DFT results

NiSi2 (Fm-3m), -1.5% uniaxial strain along [001] | GGA-PBEsol | frequency of the lowest Γ-point optical mode (negative values denote imaginary frequencies): 310.0 cm^-1
Cd3BeS3Se (R3m), shear strain of +1.5% between the [1-100] and [11-20] directions | mBJ | theoretical Eg^dir: 2.740 eV
Ag (Fm-3m) | PET-OMat-S (machine-learned potential) | incompressibility: 87 GPa [experiment: bulk modulus = 105 GPa (adiabatic)]
ordered Sn0.25Si0.75 (P-4m2), ε_[110] = +1.5%, uniaxial | revPBE | theoretical Eg^dir: 0.468 eV